Computed values

| crystal | space group | system | theory | atomic volume [Å^3/atom] |
|---|---|---|---|---|
| La6Cu3Ni | Amm2 | +1% uniaxial strain along [010] | r²SCAN | 26.8 |
| CdRh2Al | Fm-3m | - | mBEEF | 14.6 |